Simulation summary

- Cs12Ag5BiCuV5Te24 (space group F222, no. 22): r2SCAN+rVV10 mean atomic volume 38.6 Å^3/atom
- Tl3Zr6N4 (space group P-6m2): r2SCAN meta-GGA volumetric mass density 9.34 g/cm³, cohesive energy of the solid 5.81 eV atom⁻¹, electronic density of states at the Fermi level N(EF) 0.549 per eV per atom
- Hf7Pd35Te12 (space group Cmmm, no. 65): r2SCAN meta-GGA volumetric mass density 10.10 g/cm³, E_compound − E_competing phases 5 meV atom⁻¹, cohesive energy of the solid 4.64 eV atom⁻¹, electronic density of states at the Fermi level N(EF) 0.36 per eV per atom
- SrLa3Hf2Ru2O12 (space group P1, no. 1): r2SCAN meta-GGA volumetric mass density 7.93 g/cm³, E_compound − E_competing phases 101 meV atom⁻¹, cohesive energy of the solid 6.70 eV atom⁻¹